First-principles data

1. amorphous SiO$_{2}$ with 4.1 OH/nm², band of the O-H stretch of OH bonded to Si (one mode per cell) at the reacting site after the step O-H* + SiH3(NiPr2) → O-SiH3* + HNiPr2, A$_{cell}$ = 1.5 nm²: r²SCAN+rVV10 (remark: one small patch, and a learned potential made the glass; the product may have lower forms) mean length of the stretching bonds 0.963 Å, Cartesian force constant between the bond's two atoms (along the bond) 48.4 eV/Å²
2. clean Si(001)-2×1, band of the antisymmetric Si-H stretch of SiH2 bonded to C and Si (one mode per cell) at the reacting site after the step Si2H6(g) → Si2H5* + H* (at the two atoms of one dimer (bare Si and bare C)), 2.4 nm² cell: DFT (PBEsol) (remark: the product may have lower forms) mean length of the stretching bonds 1.503 Å
3. amorphous Al2O3 with 7.2 OH per nm², band of the O-H stretch of OH bonded to two Al (the 2nd highest in wavenumber of 3 such; one mode per cell), 1.1 nm² cell: rev-vdW-DF2 (remark: one small patch, and a learned potential made the glass) mean length of the stretching bonds 0.978 Å
4. hydroxylated m-HfO$_{2}$(-111) with 2.3 terminal and 2.3 bridging OH groups per nm², band of the O-H stretch of hydrogen-bonded OH bonded to two Hf (the lower in wavenumber of 2 such; one mode per cell) at the reacting site before the step (O)2HfCl2* + H2O → (O)2HfCl(OH)* + HCl (earlier: HfCl4 binds at O-H and loses Cl as HCl, then the grafted group loses Cl as HCl to another O-H), A$_{cell}$ = 1.3 nm²: rev-vdW-DF2 mean length of the stretching bonds 1.007 Å
5. Si$_{0.5}$Ge$_{0.5}$(100)-(2×1):H (one H bonded to each dimer atom), band of the Ge-H stretch of GeH bonded to two Ge and Si (one mode per cell), A$_{cell}$ = 1.2 nm²: rev-vdW-DF2 (remark: one random arrangement of the alloy) mean length of the stretching bonds 1.556 Å
6. β-Si$_{3}$N$_{4}$(0001) with 6.0 NH$_{2}$/nm² and 6.0 NH/nm², band of the N-H stretch of NH bonded to two Si (one mode per cell) at the reacting site after the step N-H* + MoCl5 → N-MoCl4* + HCl, A$_{cell}$ = 1.5 nm²: rev-vdW-DF2 (remark: the product may have lower forms) mean length of the stretching bonds 1.026 Å
7. hydroxylated wurtzite ZnO(0001) surface at a bridging OH coverage of 5.6 nm⁻², band of the antisymmetric Si-C stretch of CH3 bonded to Si (mixed with the rock of CH3 bonded to Si; one mode per cell) at the reacting site after the step O-H* + SiMe3(NMe2) → O-SiMe3* + HNMe2, A$_{cell}$ = 1.1 nm²: r²SCAN+rVV10 (remark: the slab has an unscreened polarization field; the product may have lower forms) mean length of the stretching bonds 1.878 Å, Cartesian force constant between the bond's two atoms (along the bond) 14.0 eV/Å², share of the named motion in the band 52 %
8. AlN(10-10) with all Al on-top sites singly occupied by NH$_{2}$ and all N on-top sites by H, band of the N-H stretch of NH bonded to Al and Hf (one mode per cell) at the reacting site after the step N-H* + Hf(NEtMe)4 → N-Hf(NEtMe)3* + HNEtMe, A$_{cell}$ = 0.9 nm²: r²SCAN+rVV10 (remark: the product may have lower forms) mean length of the stretching bonds 1.024 Å
9. clean Si0.25Ge0.75(001)-2×1, band of the Si-H stretch of SiH3 bonded to Si (the higher in wavenumber of 2 such; one mode per cell) at the reacting site after the step Si2H6(g) → Si2H5* + H* (at the two atoms of one dimer (bare Si and bare Si)), A$_{cell}$ = 2.5 nm²: r²SCAN+rVV10 (remark: the product may have lower forms) mean length of the stretching bonds 1.484 Å, Cartesian force constant between the bond's two atoms (along the bond) 16.6 eV/Å²
10. GaN(0001), with H on three in four of the top Ga atoms, band of the Ga-H stretch of GaH bonded to three N (9 modes per cell), A$_{cell}$ = 1.0 nm²: r²SCAN+rVV10 (remark: the slab has an unscreened polarization field) mean length of the stretching bonds 1.548 Å, Cartesian force constant between the bond's two atoms (along the bond) 13.1 eV/Å²